First-principles data

Compound; Symmetry; Method; Result
D019 Co3Mo; -; r²SCAN; "unscreened Drude ħω_p 2.43 eV; energy of the lowest-lying plasmon 10.41 eV; percentage of solar radiation absorbed by an opaque slab 33 %; visible light transmittance of a 10 nm film 8 %; absorptive part ε2 of the interband dielectric function averaged from 800 to 2500 nm 62"
tetragonal FeO6ScTe; P4_2nm, #102; r2SCAN+U; "Pugh's ratio B/G 2.02; longitudinal acoustic velocity 7.82 km/s; transverse acoustic velocity 4.27 km/s; Debye-averaged speed of sound 4.76 km/s; T_Debye 631 K; minimum lattice thermal conductivity 1.8 W m⁻¹ K⁻¹"